Calculated properties

With rev-vdW-DF2, we obtain for the elementary step *N2O → *NO + *N on Ru(0001) in the presence of 1.9 adsorbed MeCp per nm² (1.59 nm² cell) a nitrogen–nitrogen distance in the transition structure (bond being broken) of 1.68 angstrom, a magnitude of the TS imaginary frequency with the slab atoms held fixed of 328 1/cm, a q_ads(TS), net Bader charge of -1.30 e and a zero-point energy contribution to the forward activation barrier of -0.02 eV. Calculations on the reaction (CH3)2NNH2* → N(CH3)2* + NH2* on Ir(111) precovered with 2.5 Me-amd per nm² (1.61 nm² cell, Me-amd: N,N'-dimethylacetamidinate) with rev-vdW-DF2 yield a nitrogen–nitrogen distance in the transition structure (bond being broken) of 1.80 angstrom, a magnitude of the TS imaginary frequency with the slab atoms held fixed of 363 1/cm, a q_ads(TS), net Bader charge of 0.05 e and a zero-point energy contribution to the forward activation barrier of -0.07 eV. With rev-vdW-DF2, we obtain for the reaction N2H4* → 2 NH2* on Mo(110) precovered with 1.1 C6H6 per nm² (1.75 nm² cell) a nitrogen–nitrogen distance in the transition structure (bond being broken) of 1.76 angstrom, a magnitude of the TS imaginary frequency with the slab atoms held fixed of 569 1/cm, a q_ads(TS), net Bader charge of -0.23 e and a zero-point energy contribution to the forward activation barrier of -0.10 eV.